Relaxed structures from a DFT study of interstitial Cu at the Cd core of the Frank partial of interstitial type in CdTe (F-43m)

They can include metastable forms and reference structures, such as a clean host or a free molecule. Learned potentials proposed many of the starting structures, and made any amorphous part.

The defect in the dipole's cell (Cd312CuTe312, charge +1), relaxed in r2SCAN:
625
Lattice="24.1519 -24.6526 0.0031 23.9229 24.6526 -0.1369 0 0 18.5481" pbc="T T T"
Te 30.966 -0.534 -0.065
Cd 25.379 0.459 -0.056
Cd 41.621 2.276 -0.106
Te 25.321 3.313 -0.062
Te 33.565 3.345 -0.089
Cd 28.039 4.232 -0.075
Cd 35.895 5.053 -0.111
Te 19.864 7.138 -0.06
Te 28.05 7.088 -0.086
Cd 22.586 8.014 -0.074
Cd 30.719 8.116 -0.098
Te 22.671 10.866 -0.087
Te 30.765 10.985 -0.109
Cd 25.364 11.794 -0.099
Cd 17.408 12.195 -0.076
Cd 33.301 12.319 -0.115
Te 25.412 14.636 -0.112
Cd 28.073 15.63 -0.118
Te 28.07 18.467 -0.128
Cd 25.443 -22.234 -0.008
Cd 27.919 -18.438 -0.023
Te 27.922 -15.619 -0.023
Cd 30.613 -14.767 -0.021
Te 14.693 -12.531 0.012
Te 30.626 -11.949 -0.03
Te 22.637 -11.828 -0.022
Cd 33.395 -11.354 -0.034
Cd 17.259 -11.256 -0.008
Cd 25.306 -10.847 -0.03
Te 9.509 -9.494 0.012
Te 33.355 -8.498 -0.044
Te 17.367 -8.411 -0.006
Cd 12.054 -8.166 0.03
Te 25.349 -8.006 -0.034
Cd 36.132 -7.969 -0.047
Cd 19.944 -7.162 -0.024
Cd 28.052 -7.102 -0.04
Cd 6.76 -5.108 0.022
Te 36.086 -5.085 -0.037
Te 19.979 -4.301 -0.024
Te 28.129 -4.248 -0.047
Cd 30.87 -3.428 -0.048
Cd 22.654 -3.302 -0.038
Te 6.704 -2.289 0.008
Cd 4.042 -1.398 -0.001
Te 22.651 -0.444 -0.046
Cd 17.059 0.308 -0.029
Te 17.019 3.323 0.021
Cd 19.745 4.254 -0.036
Te 11.853 8.551 0.025
Cd 14.692 8.767 -0.029
Te 14.632 11.638 -0.048
Te 12.224 -5.339 0.056
Cd 11.82 5.793 0.3
Cd 37.731 1.981 1.269
Te 8.066 1.549 2.015
Cd 40.52 -1.382 2.103
Cd 13.665 -1.034 2.097
Cd 45.469 2.38 2.146
Te 40.238 -5.814 2.211
Cd 42.992 -5.16 2.193
Te 16.012 -4.684 2.24
Te 43.128 -2.352 2.155
Cd 8.051 -1.248 2.238
Te 40.386 1.409 2.242
Cd 5.363 2.386 2.19
Te 29.447 3.291 2.245
Te 12.861 4.106 2.239
Cd 32.131 4.279 2.234
Te 37.402 4.572 2.246
Cd 39.989 5.787 2.17
Te 23.961 7.077 2.244
Te 32.115 7.176 2.214
Cd 26.663 8.017 2.23
Cd 34.582 8.657 2.183
Te 26.726 10.866 2.218
Te 18.637 11.082 2.245
Te 34.7 11.504 2.197
Cd 21.367 11.868 2.233
Cd 29.389 11.896 2.206
Te 21.401 14.706 2.216
Te 29.453 14.748 2.197
Cd 24.093 15.603 2.204
Cd 16.082 16.018 2.228
Cd 32.041 15.958 2.195
Te 24.091 18.437 2.186
Cd 26.746 19.414 2.187
Cd 24.092 23.219 2.163
Te 24.181 -23.262 2.284
Te 21.372 -19.455 2.305
Cd 24 -18.433 2.3
Te 16.016 -16.058 2.318
Te 31.919 -15.755 2.286
Te 23.954 -15.607 2.298
Cd 18.619 -14.894 2.31
Cd 26.612 -14.642 2.29
Te 34.682 -12.357 2.31
Te 18.658 -12.065 2.31
Cd 13.294 -11.759 2.333
Te 26.626 -11.813 2.291
Cd 21.272 -10.923 2.296
Cd 29.327 -10.947 2.288
Te 37.424 -9.054 2.272
Te 21.318 -8.077 2.293
Te 29.352 -8.111 2.282
Cd 15.949 -7.542 2.281
Cd 32.102 -7.393 2.274
Cd 23.988 -7.079 2.286
Te 8.222 -5.866 2.314
Te 32.125 -4.522 2.276
Te 24.041 -4.229 2.277
Cd 34.91 -3.902 2.305
Cd 18.568 -3.399 2.295
Cd 26.747 -3.315 2.271
Te 2.811 -2.402 2.325
Te 34.829 -0.952 2.297
Te 18.518 -0.513 2.292
Te 26.795 -0.46 2.261
Cd 29.531 0.426 2.25
Cd 21.224 0.47 2.268
Te 21.169 3.332 2.278
Cd 23.906 4.225 2.259
Cd 15.648 4.586 2.264
Te 5.044 5.2 2.277
Cd 7.691 6.09 2.283
Te 15.839 7.505 2.276
Cd 18.59 8.222 2.259
Cd 13.336 12.731 2.268
Te 13.433 -8.922 2.363
Cd 10.799 -4.606 2.37
Cd 10.534 9.47 2.375
Te 10.868 -1.767 2.462
Cd 37.031 -0.066 3.885
Te 39.021 -2.044 4.406
Cd 11.778 5.467 4.448
Cd 38.89 -4.847 4.512
Cd 44.373 -1.427 4.499
Te 3.987 1.436 4.49
Te 44.288 1.384 4.499
Cd 8.962 2.357 4.543
Cd 35.766 5.039 4.532
Te 41.389 5.086 4.508
Te 28.048 7.085 4.545
Te 35.972 7.88 4.522
Cd 30.716 8.112 4.523
Cd 38.5 9.275 4.498
Te 22.676 10.865 4.549
Te 30.764 10.981 4.522
Cd 25.368 11.801 4.535
Cd 33.298 12.321 4.507
Te 25.42 14.645 4.521
Cd 28.082 15.643 4.513
Cd 20.109 15.705 4.536
Te 20.115 18.528 4.523
Te 28.098 18.483 4.495
Cd 22.802 19.409 4.511
Te 22.846 22.24 4.496
Cd 25.488 -22.251 4.559
Te 25.291 -19.424 4.609
Cd 20.088 -18.519 4.635
Cd 27.93 -18.451 4.6
Te 20.007 -15.711 4.631
Te 27.915 -15.63 4.602
Cd 30.602 -14.774 4.587
Cd 22.64 -14.654 4.62
Te 14.696 -12.541 4.645
Te 30.622 -11.954 4.604
Te 22.632 -11.824 4.62
Cd 33.384 -11.326 4.628
Cd 17.251 -11.234 4.617
Cd 25.303 -10.854 4.613
Te 33.351 -8.482 4.602
Te 17.343 -8.389 4.602
Te 25.338 -8.014 4.609
Cd 36.132 -7.964 4.594
Cd 19.935 -7.178 4.611
Cd 28.041 -7.119 4.605
Cd 6.79 -5.076 4.609
Te 36.07 -5.081 4.63
Te 19.98 -4.317 4.596
Te 28.096 -4.268 4.599
Cd 14.695 -3.935 4.632
Cd 30.834 -3.454 4.596
Cd 22.652 -3.309 4.592
Te 6.812 -2.246 4.577
Cd 4.123 -1.384 4.617
Te 30.85 -0.561 4.615
Te 22.645 -0.452 4.58
Cd 33.574 0.282 4.644
Cd 17.111 0.403 4.619
Cd 25.367 0.455 4.574
Cd 41.657 2.293 4.595
Te 25.317 3.308 4.577
Te 33.522 3.28 4.564
Te 16.974 3.361 4.581
Cd 28.032 4.229 4.561
Cd 19.728 4.253 4.588
Te 8.97 5.162 4.606
Te 19.862 7.138 4.579
Cd 22.587 8.011 4.564
Te 11.836 8.312 4.629
Cd 14.643 8.734 4.578
Te 14.596 11.6 4.586
Cd 17.375 12.161 4.564
Te 17.364 14.997 4.551
Te 9.508 -9.493 4.652
Cd 12.034 -8.123 4.681
Te 14.587 -1.077 4.683
Te 12.142 -5.289 4.755
Te 11.706 1.758 4.942
Cd 11.548 -1.101 5.087
Cd 37.693 2.076 5.341
Cd 40.411 -1.315 6.738
Te 40.21 -5.795 6.842
Cd 42.959 -5.131 6.832
Te 43.028 -2.315 6.8
Te 7.664 1.393 6.806
Te 40.189 1.467 6.841
Cd 45.559 2.374 6.803
Cd 39.987 5.798 6.827
Cd 34.539 8.686 6.815
Te 34.688 11.521 6.83
Cd 29.387 11.895 6.836
Te 29.446 14.746 6.831
Cd 24.097 15.602 6.84
Cd 32.026 15.968 6.825
Te 24.111 18.437 6.825
Cd 26.769 19.417 6.814
Cd 24.122 23.234 6.805
Te 24.274 -23.245 6.913
Te 21.396 -19.463 6.947
Te 29.198 -19.406 6.931
Cd 24.018 -18.432 6.929
Te 31.902 -15.715 6.919
Te 23.967 -15.607 6.935
Cd 18.608 -14.885 6.942
Cd 26.629 -14.648 6.928
Te 34.688 -12.402 6.924
Te 18.641 -12.055 6.942
Te 26.632 -11.817 6.929
Cd 21.261 -10.925 6.938
Cd 29.333 -10.947 6.925
Te 37.422 -9.065 6.904
Te 21.305 -8.079 6.934
Te 29.366 -8.108 6.921
Cd 32.115 -7.368 6.923
Cd 23.976 -7.081 6.925
Te 16.096 -4.753 6.933
Te 32.143 -4.498 6.912
Te 24.019 -4.231 6.921
Cd 34.908 -3.773 6.938
Cd 18.613 -3.385 6.917
Cd 26.726 -3.323 6.917
Te 2.843 -2.396 6.925
Te 18.558 -0.506 6.916
Te 26.741 -0.467 6.916
Cd 29.459 0.429 6.923
Cd 21.25 0.474 6.902
Cd 5.057 2.437 6.887
Te 21.16 3.336 6.906
Te 29.426 3.294 6.889
Cd 23.896 4.224 6.893
Cd 32.107 4.286 6.863
Te 37.388 4.515 6.897
Cd 7.708 6.145 6.914
Te 23.964 7.076 6.88
Te 32.094 7.182 6.851
Te 15.813 7.49 6.911
Cd 26.665 8.017 6.862
Cd 18.584 8.217 6.897
Cd 10.536 9.405 6.919
Te 26.726 10.866 6.851
Te 18.631 11.076 6.885
Cd 21.364 11.862 6.866
Cd 13.334 12.724 6.907
Te 21.404 14.703 6.852
Cd 16.076 16.035 6.865
Te 16.001 -16.051 6.966
Cd 13.297 -11.775 6.964
Te 13.444 -8.942 6.979
Cd 15.977 -7.603 6.95
Te 8.162 -5.856 6.956
Cd 8.069 -1.42 6.959
Te 35.007 -0.854 6.967
Cd 15.909 4.537 6.972
Cd 10.694 -4.53 7.086
Te 12.979 4.718 7.103
Te 10.745 -1.761 7.601
Te 12.009 2.137 7.649
Te 14.542 -0.913 8.825
Cd 9.207 2.519 8.81
Cd 37.577 2.351 8.955
Te 39.08 -2.055 9.12
Cd 44.323 -1.433 9.136
Te 44.257 1.385 9.103
Cd 41.627 2.311 9.112
Te 41.396 5.097 9.147
Cd 33.289 12.335 9.144
Te 20.118 18.548 9.142
Te 28.073 18.466 9.143
Cd 22.808 19.426 9.136
Te 22.819 22.258 9.115
Te 30.626 -11.95 9.247
Cd 33.396 -11.357 9.245
Cd 25.304 -10.852 9.245
Te 33.355 -8.501 9.235
Te 25.34 -8.012 9.242
Cd 36.131 -7.971 9.222
Cd 28.043 -7.116 9.237
Te 36.074 -5.088 9.217
Cd 38.889 -4.859 9.175
Te 28.102 -4.264 9.234
Cd 14.67 -3.757 9.163
Cd 30.841 -3.452 9.227
Cd 22.648 -3.307 9.247
Te 22.633 -0.449 9.238
Cd 36.944 -0.25 9.226
Cd 17.062 0.308 9.244
Cd 33.55 0.294 9.188
Cd 25.355 0.458 9.246
Te 3.925 1.422 9.243
Te 25.306 3.311 9.217
Te 33.515 3.305 9.187
Cd 28.019 4.235 9.205
Cd 19.746 4.252 9.238
Cd 35.695 5.154 9.22
Te 9.051 5.258 9.223
Te 19.865 7.137 9.213
Te 28.039 7.091 9.186
Te 35.956 7.949 9.151
Cd 22.588 8.011 9.197
Cd 30.703 8.126 9.164
Cd 14.694 8.767 9.243
Cd 38.519 9.295 9.167
Te 22.673 10.863 9.184
Te 30.759 10.992 9.157
Te 14.635 11.638 9.22
Cd 25.366 11.792 9.17
Cd 17.408 12.203 9.205
Te 25.416 14.634 9.158
Te 17.373 15.037 9.192
Cd 28.076 15.629 9.151
Cd 20.121 15.725 9.166
Cd 25.448 -22.23 9.271
Te 25.284 -19.408 9.258
Cd 20.104 -18.511 9.264
Cd 27.923 -18.437 9.253
Te 20.003 -15.705 9.26
Te 27.923 -15.618 9.254
Cd 30.614 -14.768 9.255
Cd 22.64 -14.658 9.252
Te 14.685 -12.525 9.298
Te 22.634 -11.827 9.252
Cd 17.256 -11.255 9.276
Te 9.506 -9.483 9.278
Te 17.362 -8.411 9.273
Cd 12.055 -8.164 9.302
Cd 19.941 -7.164 9.257
Te 12.226 -5.338 9.327
Cd 6.764 -5.109 9.291
Te 19.973 -4.304 9.255
Te 6.706 -2.29 9.28
Cd 4.045 -1.397 9.271
Te 30.846 -0.556 9.252
Te 17.02 3.323 9.294
Te 11.855 8.552 9.3
Cd 11.821 5.794 9.574
Te 8.069 1.549 11.288
Cd 13.669 -1.032 11.371
Cd 45.471 2.388 11.436
Te 37.381 4.44 11.428
Cd 24.1 23.221 11.436
Te 37.428 -9.06 11.536
Te 40.215 -5.77 11.509
Cd 42.978 -5.149 11.471
Te 16.01 -4.681 11.518
Te 32.165 -4.487 11.541
Te 43.031 -2.335 11.468
Cd 40.393 -1.398 11.543
Cd 8.055 -1.248 11.508
Te 35.104 -0.911 11.541
Te 40.343 1.404 11.456
Cd 5.368 2.389 11.463
Te 29.432 3.306 11.526
Te 12.861 4.107 11.514
Cd 23.902 4.227 11.542
Cd 32.103 4.318 11.491
Cd 15.649 4.587 11.538
Cd 39.951 5.732 11.477
Te 23.959 7.079 11.519
Te 32.093 7.209 11.483
Te 15.84 7.506 11.549
Cd 26.659 8.021 11.505
Cd 18.592 8.221 11.532
Cd 34.537 8.716 11.475
Te 26.726 10.869 11.491
Te 18.641 11.081 11.519
Te 34.682 11.55 11.471
Cd 21.37 11.867 11.504
Cd 29.388 11.899 11.479
Cd 13.342 12.727 11.538
Te 21.406 14.705 11.482
Te 29.455 14.75 11.469
Cd 24.098 15.601 11.475
Cd 32.041 15.961 11.467
Cd 16.077 16.058 11.517
Te 24.097 18.434 11.456
Cd 26.751 19.413 11.459
Te 24.181 -23.26 11.558
Te 21.383 -19.45 11.59
Cd 24.011 -18.425 11.58
Te 16.011 -16.102 11.61
Te 31.921 -15.753 11.562
Te 23.958 -15.6 11.575
Cd 18.607 -14.912 11.588
Cd 26.617 -14.633 11.566
Te 34.685 -12.355 11.588
Te 18.657 -12.079 11.586
Te 26.633 -11.803 11.567
Cd 13.29 -11.745 11.621
Cd 21.269 -10.929 11.573
Cd 29.335 -10.93 11.563
Te 13.429 -8.91 11.641
Te 21.32 -8.081 11.57
Te 29.37 -8.092 11.557
Cd 15.948 -7.537 11.561
Cd 32.122 -7.362 11.55
Cd 23.99 -7.079 11.565
Te 8.223 -5.862 11.586
Cd 10.801 -4.603 11.642
Te 24.046 -4.228 11.558
Cd 34.954 -3.864 11.557
Cd 18.567 -3.398 11.575
Cd 26.752 -3.311 11.561
Te 2.816 -2.403 11.597
Te 18.515 -0.512 11.571
Te 26.788 -0.455 11.559
Cd 29.516 0.442 11.597
Cd 21.218 0.471 11.553
Te 21.167 3.333 11.556
Te 5.047 5.202 11.553
Cd 7.694 6.092 11.557
Te 10.871 -1.764 11.733
Cd 10.536 9.472 11.651
Cd 37.613 1.667 12.278
Te 38.722 -1.9 13.748
Cu 36.576 -0.251 13.718
Cd 11.778 5.467 13.722
Cd 25.495 -22.247 13.829
Cd 38.889 -4.707 13.798
Te 6.822 -2.248 13.849
Cd 44.383 -1.426 13.76
Cd 33.749 0.518 13.797
Te 3.993 1.436 13.761
Te 44.274 1.382 13.769
Cd 41.609 2.223 13.832
Cd 8.962 2.357 13.817
Te 33.561 3.414 13.804
Cd 28.035 4.243 13.849
Te 41.377 5.031 13.787
Cd 35.907 5.117 13.813
Te 28.042 7.096 13.825
Te 35.976 7.944 13.77
Cd 22.588 8.013 13.84
Cd 30.708 8.126 13.81
Cd 38.514 9.294 13.788
Te 22.679 10.866 13.821
Te 30.76 10.993 13.799
Cd 25.371 11.8 13.811
Cd 17.375 12.162 13.834
Cd 33.289 12.339 13.796
Te 25.425 14.644 13.793
Te 17.368 14.999 13.818
Cd 28.087 15.642 13.788
Cd 20.115 15.698 13.803
Te 20.12 18.519 13.782
Te 28.103 18.481 13.768
Cd 22.805 19.404 13.78
Te 22.85 22.235 13.761
Te 25.297 -19.421 13.887
Cd 20.06 -18.532 13.908
Cd 27.935 -18.446 13.876
Te 20.001 -15.721 13.907
Te 27.917 -15.625 13.878
Cd 30.603 -14.769 13.862
Cd 22.633 -14.655 13.895
Te 14.706 -12.53 13.922
Te 30.622 -11.949 13.879
Te 22.638 -11.822 13.894
Cd 33.382 -11.322 13.903
Cd 17.263 -11.23 13.895
Cd 25.309 -10.841 13.887
Te 9.503 -9.477 13.932
Te 33.352 -8.477 13.877
Te 17.349 -8.386 13.877
Te 25.36 -7.998 13.883
Cd 36.139 -7.995 13.864
Cd 19.941 -7.175 13.888
Cd 28.065 -7.088 13.878
Cd 6.795 -5.078 13.884
Te 36.082 -5.119 13.864
Te 19.986 -4.314 13.873
Te 28.151 -4.232 13.873
Cd 14.693 -3.931 13.908
Cd 30.897 -3.401 13.862
Cd 22.658 -3.304 13.872
Cd 4.135 -1.383 13.885
Te 31.031 -0.502 13.861
Te 22.65 -0.447 13.863
Cd 17.108 0.407 13.896
Cd 25.371 0.461 13.871
Te 25.32 3.315 13.858
Te 16.972 3.363 13.857
Cd 19.726 4.255 13.865
Te 8.97 5.162 13.881
Te 19.863 7.139 13.853
Te 11.838 8.312 13.903
Cd 14.645 8.734 13.852
Te 14.597 11.6 13.861
Cd 12.029 -8.114 13.96
Te 12.138 -5.28 14.031
Te 14.585 -1.074 13.959
Te 11.705 1.757 14.215
Cd 11.545 -1.102 14.36
Cd 37.606 1.698 15.113
Te 43.042 -2.35 16.048
Cd 40.401 -1.439 15.962
Te 40.211 -5.784 16.086
Cd 42.971 -5.161 16.102
Te 35.175 -0.831 16.083
Te 7.663 1.392 16.081
Te 40.264 1.356 16.134
Cd 45.562 2.385 16.057
Cd 32.135 4.311 16.148
Te 37.365 4.369 16.104
Cd 39.891 5.706 16.076
Te 32.104 7.202 16.124
Cd 26.666 8.022 16.147
Cd 34.56 8.69 16.097
Te 26.726 10.87 16.131
Te 34.69 11.529 16.106
Cd 21.366 11.858 16.138
Cd 29.389 11.895 16.122
Te 21.408 14.697 16.121
Te 29.446 14.747 16.111
Cd 24.1 15.598 16.112
Cd 16.074 16.046 16.122
Cd 32.026 15.968 16.113
Te 24.116 18.432 16.093
Cd 26.773 19.416 16.086
Cd 24.141 23.236 16.059
Te 24.276 -23.243 16.177
Te 21.392 -19.455 16.216
Te 29.2 -19.406 16.206
Cd 24.014 -18.426 16.201
Te 16 -16.118 16.235
Te 31.903 -15.715 16.192
Te 23.969 -15.6 16.208
Cd 18.587 -14.91 16.218
Cd 26.631 -14.637 16.202
Te 34.689 -12.402 16.196
Te 18.646 -12.073 16.215
Cd 13.296 -11.768 16.237
Te 26.641 -11.804 16.202
Cd 21.262 -10.929 16.212
Cd 29.341 -10.926 16.199
Te 37.424 -9.068 16.185
Te 21.316 -8.079 16.207
Te 29.387 -8.084 16.194
Cd 15.977 -7.601 16.223
Cd 32.136 -7.331 16.195
Cd 23.986 -7.073 16.197
Te 8.161 -5.855 16.236
Te 16.096 -4.75 16.207
Te 32.201 -4.452 16.184
Te 24.045 -4.22 16.192
Cd 34.996 -3.829 16.174
Cd 18.613 -3.382 16.191
Cd 26.753 -3.304 16.184
Te 2.858 -2.398 16.192
Cd 8.068 -1.42 16.236
Te 18.558 -0.503 16.191
Te 26.814 -0.448 16.177
Cd 29.558 0.435 16.162
Cd 21.248 0.478 16.18
Cd 5.056 2.436 16.162
Te 21.162 3.34 16.183
Te 29.458 3.302 16.157
Cd 23.897 4.23 16.172
Cd 15.907 4.538 16.247
Cd 7.709 6.145 16.188
Te 23.965 7.082 16.158
Te 15.812 7.491 16.186
Cd 18.583 8.215 16.17
Cd 10.536 9.406 16.192
Te 18.632 11.073 16.154
Cd 13.337 12.722 16.185
Te 13.443 -8.936 16.252
Cd 10.691 -4.528 16.366
Te 12.978 4.717 16.378
Te 10.745 -1.758 16.877
Te 12.008 2.136 16.922
Te 14.54 -0.914 18.099
Cd 9.205 2.518 18.085
Cd 37.086 -0.012 18.166
Cd 38.915 -4.874 18.438
Cd 14.668 -3.758 18.437
Te 39.052 -2.076 18.36
Cd 44.366 -1.426 18.355
Cd 33.686 0.418 18.446
Te 44.272 1.385 18.352
Te 41.374 5.068 18.389
Te 35.98 7.903 18.398
Cd 38.5 9.285 18.407
Te 17.375 15.028 18.445
Cd 20.125 15.709 18.439
Te 20.129 18.53 18.413
Cd 22.813 19.421 18.404
Te 22.853 22.251 18.368
Te 25.28 -19.41 18.527
Cd 20.07 -18.525 18.529
Te 20 -15.714 18.532
Cd 22.634 -14.661 18.524
Te 3.922 1.421 18.516
Te 9.051 5.257 18.498
